Ta4CoNi [F222]
functional: EAM (force field)
relative energy E_rel (reference: Cmme ordering): 0.373 meV atom⁻¹